InGaZnO4 (amorphous), Zn atom (bonded to 4 O; 3.75 Å from the defect) at an O vacancy holding one H (charge -1; as H on metal; the missing O was bonded to 2 Ga and 1 Zn; nearest metals Ga at 1.5 Å, Ga at 1.5 Å, Zn at 2.0 Å, Zn at 3.8 Å and In at 3.8 Å) by LAK on r2SCAN geometries (remark: such values missed their lab check; a learned potential made the glass; metals trap two of the electrons, and in HSE06 such forms are almost never as stable as charge +1) → quadrupole coupling C_Q of ⁶⁷Zn 26.6 MHz
a-GaZnO (Ga:Zn = 1:2), Zn atom (bonded to 4 O; 3.78 Å from the defect) at an O vacancy (charge 0; the missing O was bonded to 2 Ga and 2 Zn; nearest metals Ga at 1.5 Å, Zn at 1.5 Å, Ga at 1.9 Å, Zn at 2.9 Å and Ga at 3.5 Å) by HSE06 on r2SCAN geometries (remark: such values missed their lab check; a learned potential made the glass) → quadrupole coupling C_Q of ⁶⁷Zn 32.4 MHz
a-InZnO (In:Zn = 1:3), Zn atom (bonded to 3 O; to 4 O without the defect; 1.47 Å from the defect) at an O vacancy with one H 3.0 Å away (charge -1; as H on metal; the missing O was bonded to 1 In and 3 Zn; the metals nearest to the vacant site are Zn at 1.4 Å, Zn at 1.5 Å, In at 2.1 Å, Zn at 2.5 Å and Zn at 3.2 Å) by HSE06 on r2SCAN geometries (remark: such values missed their lab check; a learned potential made the glass; it may ionize in a larger cell; metals trap two of the electrons, and in HSE06 such forms are almost never as stable as charge +1) → quadrupole coupling C_Q of ⁶⁷Zn 14.7 MHz
amorphous Ga-Zn oxide (Ga:Zn = 1:5), Zn atom (bonded to 4 O; 3.84 Å from the defect) (the lower in coupling of 2 such) at an O vacancy holding one H (charge -1; as H on metal; the missing O was bonded to 1 Ga and 2 Zn; nearest metals Ga at 1.5 Å, Zn at 1.5 Å, Zn at 1.9 Å, Zn at 3.1 Å and Zn at 3.2 Å) by r2SCAN (remark: such values missed their lab check; a learned potential made the glass; it may ionize in a larger cell; metals trap two of the electrons, and in HSE06 such forms are almost never as stable as charge +1; the sign means little, as η is near 1) → quadrupole coupling C_Q of ⁶⁷Zn 21.0 MHz, field-gradient asymmetry η 0.91
amorphous In-Zn oxide (In:Zn = 1:2), Zn atom (neighbours O at 1.99, 1.99, 1.99 and 2.07 Å; H at 1.78 Å; nearest metal Zn at 2.93 Å; 1.78 Å from the defect) at an O vacancy with one H 2.9 Å away (charge -1; as H on metal; the missing O was bonded to 1 In and 3 Zn; the metals nearest to the vacant site are Zn at 1.5 Å, Zn at 1.6 Å, Zn at 1.9 Å, In at 2.7 Å and In at 2.9 Å) by r2SCAN (remark: such values missed their lab check; a learned potential made the glass; metals trap two of the electrons, and in HSE06 such forms are almost never as stable as charge +1) → quadrupole coupling C_Q of ⁶⁷Zn -11.5 MHz, field-gradient asymmetry η 0.82
amorphous Ga-Zn oxide (Ga:Zn = 1:1), Zn atom (bonded to 4 O; 3.89 Å from the defect) at interstitial H (charge -1; as a hydroxyl; nearest metals Ga at 2.3 Å, Zn at 2.4 Å, Zn at 2.6 Å, Zn at 2.7 Å and Zn at 2.9 Å) by LAK on r2SCAN geometries (remark: such values missed their lab check; a learned potential made the glass; metals trap two of the electrons) → quadrupole coupling C_Q of ⁶⁷Zn 24.5 MHz
amorphous phase of In-Ga-Zn-O with 1:2:1 cation stoichiometry, Zn atom (bonded to 4 O; 2.95 Å from the defect) at an O vacancy holding one H (charge +1; as H on metal; the missing O was bonded to 1 In and 2 Ga; nearest metals Ga at 1.8 Å, In at 2.3 Å, Zn at 2.8 Å, Zn at 2.8 Å and Zn at 3.1 Å) by HSE06 on r2SCAN geometries (remark: such values missed their lab check; a learned potential made the glass) → quadrupole coupling C_Q of ⁶⁷Zn 18.3 MHz
amorphous In-Ga-Zn oxide (In:Ga:Zn = 3:2:1), Zn atom (bonded to 4 O at 1.88 to 2.08 Å), defect-free, quenched sample 7 by r2SCAN (remark: such values missed their lab check; a learned potential made the glass) → quadrupole coupling C_Q of ⁶⁷Zn -24.4 MHz, field-gradient asymmetry η 0.49